Simulation summary

Formula, Space group, System, Theory, Remark, Result
*SiHCl → *SiH + *Cl over Mo(321), -, -, harmonic transition-state theory on r²SCAN+rVV10//rev-vdW-DF2, the same calculation in rev-vdW-DF2 missed its lab check on barriers, "log₁₀ of the forward rate constant k_f (s⁻¹) at 200 °C 11.8; log₁₀ of the forward rate constant k_f (s⁻¹) at 300 °C 11.9; log₁₀ of the forward rate constant k_f (s⁻¹) at 400 °C 12.0; log10(k_rev/s⁻¹) at 300 °C, per site at unit coverages 0.4"
otherwise H-covered Si(001)-2×1 with rebonded SB steps, -, "reaction GeCl4(g) → GeCl3* + Cl* (dissociative adsorption) at two neighbouring rebonded atoms at a step's foot (bare Si and bare Si), 4.73 nm² cell", r²SCAN+rVV10, not checked against measurements, "adsorption energy before reaction, E(adsorbed) − E(separated) -0.42 eV; product energy referenced to the separated reactants -3.38 eV"
Ag, Fm-3m, -, PBEsol + Boltzmann transport with electron-phonon scattering, -, "electron-phonon resistivity ρ_e-ph at T = 295 K 1.60 μΩ·cm; electron mean free path λ at 295 K, from the ρλ product and the phonon-limited resistivity 52.3 nm"
Si–H oxidation reaction between Si(OH)2F-H and CH3C(O)OOH in water, -, "3 extra explicit H2O, [etchant] = 1 M, multistep oxidation pathway", B3LYP-D4/C-PCM, this method missed its lab check, free energy difference at 25 °C between the two points that fix the ωB97M-V barrier (upper minus lower) 66.6 kJ/mol
the gas-phase dissociation InMe(Me-amd) → InMe + Me-amd, -, "Me-amd: N,N'-dimethylacetamidinato", ωB97M-V//ωB97X-D3(BJ), not checked against measurements, bond dissociation energy at 0 K 1.93 eV
"H-covered Si(001)-2×1, with its top layer of Ge", -, "reaction H* + H* → H2(g) (recombinative desorption) at the two atoms of one dimer (Ge-H and Ge-H), 2.36 nm² cell", transition-state theory on rev-vdW-DF2//r²SCAN+rVV10, r2SCAN+rVV10 missed its lab check on barriers, log10 k (k in s⁻¹) at 400 °C -1.1; log10 k (k in s⁻¹) at 600 °C 2.3; log10 k (k in s⁻¹) at 800 °C 4.5; log10 k (k in s⁻¹) at 1000 °C 5.9
gas-phase dissociative ionization e⁻ + WF6(SMe2) → WF5(SMe2)⁺ + F + 2 e⁻, -, -, ωB97M-V//ωB97X-D3(BJ), not checked against measurements, thermodynamic threshold (T = 0 K) 11.83 eV
single H atom inserted into amorphous Ti35Si22N43, -, "in one cell, at the highest saddle of the easiest endless path, with nearby atoms Si 1.63, Si 1.82, N 2.33 Å away", DFT (r2SCAN), a learned potential made the glass, q_Bader(H) -0.70 e; approximate partial volume of H -0.2 Å³; largest displacement of any host atom (here Si) 0.15 Å
low quartz (SiO2), -, "silicon self-interstitial, spin-polarized, total moment 1 μB at charge state +3 and 0 μB at charge state +2", DFT (r2SCAN), one charge is never the lowest (negative U); an unsure charge correction, "total mass-weighted distortion ΔQ (+3/+2) 3.64 amu^½ Å; largest atom displacement on changing charge state, +3/+2 0.29 Å"
NH_S in free-standing monolayer 1T-SnS2, -, -, rev-vdW-DF2, "a lower bound, as the guest's own compounds aren't counted; not checked against measurements", "neutral formation energy, Sn-rich, with N from N2 gas and H from H2 gas -0.21 eV; neutral formation energy, S-rich, with N from N2 gas and H from H2 gas 0.34 eV"
hydrogenated amorphous silicon carbonitride (SiCN:H) with 39% H (modelled as Si36N22C28H54), -, "reaction Si-CH3 + CH3OH → Si-OCH3 + CH4 of one molecule with one Si-CH3 bond, at one 1.87 Å bond picked for a low transition state, with the attacked Si bonded to 2 N and 2 C, and the leaving C to 3 H and 1 Si at angles of 109°, 110° and 114° to the bond", rev-vdW-DF2 on r²SCAN+rVV10 geometries, not checked against measurements; the glass is a bond-switching model, initial-state energy (molecule next to the bond) referenced to the free gas and the bare glass -0.33 eV
reaction Ru(C2H5)Cp(CO)2* + O* → Ru(cyclo[CCHCHCHCH])(C2H5)(CO)2* + OH* on Ru(0001) precovered with 5.0 O per nm², -, in-plane cell area 1.59 nm², optB88-vdW//rev-vdW-DF2, the same calculation in rev-vdW-DF2 missed its lab check on clean surfaces' barriers; the clean surface's cell may differ in width, "change in apparent activation energy relative to the clean surface, both measured from the gas phase 0.89 eV"